DFT results

C2H6 adsorbed on the clean C54 TiSi2(001) surface, associative (non-dissociative) adsorption at 0.64 nm⁻² by rev-vdW-DF2 (remark: the thin slab distorts; the surface is metastable, as it has a lower form) => shortest bond from adsorbate C to surface Ti 2.75 Å
free-standing Hf0.5Zr0.5O2 slab (parent phase: polar orthorhombic Pca21, orientation: (001), cation layers: 8), polar axis: c, ordering: alternate Hf/Zr planes, positive face: F⁻ added, negative face: O → F, count on each face: 1 per 26 Å² cell by one-shot HSE06 on r²SCAN+rVV10 orbitals and geometries (remark: not checked against measurements; the k-mesh can miss a band edge) => ionisation energy (polarization's positive face) 7.34 eV, ionisation energy (polarization's negative face) 8.11 eV, electron affinity (polarization's positive face) 2.21 eV, electron affinity (polarization's negative face) 2.98 eV, calculated band gap (counting any surface states) 5.13 eV
amorphous In-Ga-Zn-O (In:Ga:Zn = 4:1:1), O atom (bonded to 2 In and 1 Ga at 1.85 to 2.17 Å), quenched structure 2, no defects by LAK on r²SCAN geometries (remark: such values missed their lab check; a learned potential made the glass) => quadrupole coupling C_Q of ¹⁷O 4.01 MHz
electron-impact fragmentation of GeH2(GeH3) gas into the anion GeH2⁻ and the cation GeH3⁺ by r²SCAN-D4//ωB97X-D3(BJ) (remark: not checked against measurements) => thermochemical threshold energy at 0 K 8.93 eV
the aqueous cleavage of the Si-O bond of Si(NH2)2(OH)-OSiH3 (a cluster model of silicon oxynitride) by HF2⁻, 3 further explicit waters, etchant at 1 mol/L, associative path by r²SCAN-D4/SMD//B3LYP-D4 (remark: this method missed its lab check; probably overstates the barrier, as another protonated group would leave first) => Gibbs energy barrier at 25 °C (largest rise from the reactants or any minimum reached first) 72.1 kJ/mol, log10 of the Eyring rate per bond in s⁻¹ (25 °C, 1 mol/L of etchant) 0.2
one Pb atom on free-standing monolayer 1H-WSe2 with two Se vacancies, one in each face and as close as they can be by rev-vdW-DF2 on r²SCAN+rVV10 geometries (remark: not checked against measurements) => barrier to pass through the sheet from where it lands 3.62 eV
Al(C2H5)3 adsorbed on Al-terminated θ-CuAl2(001) precovered with 6.2 C2H5 per nm², 1.46 nm² cell by optB88-vdW//rev-vdW-DF2 (remark: the same calculation in rev-vdW-DF2 missed its lab check on clean surfaces; the surface itself rearranges; it binds differently on the clean surface) => change in adsorption energy from the clean surface (positive if weaker) 0.46 eV
bare β-Si3N4(10-10), etch step CHF3(g) → CHF2 (on 1 N) + F (on 1 Si), with the surface's N-Si parted (CHF3 breaking its C-F bond), 1.32 nm² cell by r²SCAN+rVV10 => zero-point correction to the adsorption energy before reaction 0.02 eV, zero-point correction to the reaction energy (from the separated reactants to the product) 0.06 eV
gaseous ZrI3⁻, triplet, anion of: zirconium triiodide by ωB97X-D3(BJ) (remark: a ground state's spin is unsure) => Hirshfeld charge on the Zr atom 0.05 e, least positive Hirshfeld charge on one I atom -0.36 e, most positive Hirshfeld charge on one I atom -0.32 e, Hirshfeld spin population on the Zr atom 1.79, lowest Hirshfeld spin population on one I atom 0.04, highest Hirshfeld spin population on one I atom 0.09
amorphous SiO2 with 4.1 OH/nm², reaction O-[C6H15Si]* + MoO2Cl2 → O-MoOCl2(O[C6H15Si])* at a full inhibitor layer of butyl(dimethylamino)dimethylsilane (bound by SiMe2(nBu)(NMe2) + H* → SiC6H15* + C2H7N; 2.1 per nm²), supercell area 1.45 nm², p_gas = 10 Pa by transition-state theory on r²SCAN+rVV10 (remark: not checked against measurements; one patch of a glass that a learned potential made; the slab has a lower form; with estimated vibrations) => log10 of the prefactor of the reaction from the adsorbed state in s⁻¹ (400 °C) 12.3, log10 of the rate constant of the reaction from the adsorbed state in s⁻¹ (400 °C) -1.2
Al(CH3)3 + N2H4 → Al(NH2NH)(CH3)2 + CH4 (gas-phase protonolysis) by transition-state theory with Eckart tunneling on ωB97M-V//ωB97X-D3(BJ) (remark: this method missed its lab check on rates) => log10 of the reaction probability per collision (100 °C, high-pressure limit) -7.3, log10 of the reaction probability per collision (200 °C, high-pressure limit) -6.8, log10 of the reaction probability per collision (300 °C, high-pressure limit) -6.4, log10 of the reaction probability per collision (400 °C, high-pressure limit) -6.1
O dangling bond backed by a single Hf near the interface of amorphous HfO2 deposited on monolayer WS2, 1.4 Å into the amorphous HfO2 from interface 1, total charge 0, reaction: O-H + H′2 → O-H′ + HH′ by r²SCAN+rVV10 (remark: one path at one site in one model; not checked against measurements) => reaction energy (final less initial state) 0.07 eV
one Al interstitial in phosphorus-doped silica glass with one P per eight Si, charge 0 e, most stable site in each amorphous cell, cell-averaged by HSE06 on r²SCAN geometries (remark: not checked against measurements; the glass is a bond-switching model; charge or spin leaves the guest in some cells) => solution energy (against a free Al atom) -4.66 eV
unsupported ultrathin film of rutile-phase TiO2 (P42/mnm) consisting of 7 cation planes parallel to (101), uncovered surfaces by one-shot HSE06 on r²SCAN+rVV10 orbitals and geometries (remark: not checked against measurements; these methods wrongly put other TiO2 phases below rutile) => energy relative to the bulk rutile (P42/mnm) phase 252.5 meV per cation
O3 on O-terminated TiN(111), with a full O layer occupying the next N layer's sites, associative (non-dissociative) adsorption at 1.08 nm⁻² by rev-vdW-DF2 (remark: not checked against measurements; an idealized termination; at best metastable, as a reacted form is lower in r2SCAN+rVV10; a bond of the surface opens) => adsorption energy (negative if bound) -3.05 eV
added Ru atom in a-Ta2O5, lowest-energy site per supercell, averaged over supercells by r2SCAN (remark: not checked against measurements; a learned potential made the glass; charge or spin leaves the guest in some cells) => transition level above valence band (0/-1) 3.61 eV
aqueous Mo-O scission with F⁻ as the etching species (MoO2(OH)-OMoO2OH cluster for MoO3), 3 additional explicit water molecules, 1 M etchant, pathway in which the metal first binds the incoming group by DLPNO-CCSD(T)/CBS//B3LYP-D4 plus ωB97M-V/SMD solvation (remark: this method missed its lab check; the vibrations don't confirm a saddle; includes the metal's uptake of water; the metal may hold too few waters; forms with a further bridge, which can be much lower, were left out) => Gibbs energy of the second transition state relative to the separated reactants (Mo-O breaks, 25 °C) 10.7 kJ/mol
BaSb2 [P21/m, monoclinic], relaxed using the r2SCAN functional, b the shortest axis and c the longest by LAK (remark: without dispersion, so weakly bound layers or chains may lie too far apart; its Fermi surface is small, so slight doping could change this greatly) => product ρλ of resistivity and mean free path (constant mean free path, from the conductivity's mean over directions) 550 ×10⁻¹⁶ Ω m²
Ge(100)-(2×1), with one Cl on each dimer atom by r²SCAN+rVV10 (remark: a thin slab's edges, which may be those of its other face) => valence band maximum relative to the vacuum level -6.38 eV, conduction band minimum relative to the vacuum level -5.09 eV
Si–Si bond cleavage in the silicon cluster model Si(SiH3)F2-SiH3 by aqueous HO2⁻ with the O–O bond left intact, microsolvated by 3 extra waters, 1 mol/L etchant, associative route by ωB97M-V/SMD//B3LYP-D4 (remark: this method missed its lab check; no saddle was found, so a constrained structure stands in for it) => Gibbs energy of the first transition state relative to the separated reactants (Si-O forms, 25 °C) 18.4 kJ/mol
gas-phase reaction SiCl3(CH2CH2CH3) + Si(OOH)(OSiH3)3 → Si(OSiH3)3(OOSiCl2(CH2CH2CH3)) + HCl, second reactant: a molecular model of a hydroperoxide; surface modeled: silica by r²SCAN-D4//ωB97X-D3(BJ) (remark: not checked against measurements) => activation enthalpy at 298 K (from separated reactants, singlet path) 73.1 kJ/mol
unmodified ruthenium (0001), ordered monolayer of the carboxylic acid C13H26O2 (R-COOH → RCOO* + ½ H2, R = dodecyl), coverage 5.29 molecules nm⁻², 1 per surface cell by optB88-vdW on rev-vdW-DF2 geometries (remark: this kind of calculation missed its lab check; such changes were mostly too negative; noisy by about 0.05 eV) => change in work function on coating -1.84 eV
clean Si(001)-2×1 whose outermost atomic layer is As, reaction Al (adatom) + As (top layer) → Al (top layer) + As (adatom) (an adatom's exchange into the top layer), lateral cell area of 2.36 nm² by r²SCAN+rVV10 (remark: not checked against measurements; a lower path may exist) => activation barrier 1.45 eV, reverse barrier 0.99 eV
substrate-free ZrO2 film 6 cation layers thick, cut parallel to the (001) plane of the monoclinic P21/c crystal, after adsorption of 4 H2O per 27 Å² on each of the two surfaces by r²SCAN+rVV10 (remark: not checked against measurements) => mean bond length of O bound to 2 cations (at the surface) 2.04 Å, mean Bader charge of O bound to 2 cations (at the surface) -1.28 e, mean bond length of O bound to 3 cations (at the surface) 2.11 Å, mean Bader charge of O bound to 3 cations (at the surface) -1.31 e, mean bond length of OH bound to 2 cations (at the surface) 2.19 Å, mean Bader charge of OH bound to 2 cations (at the surface) -0.70 e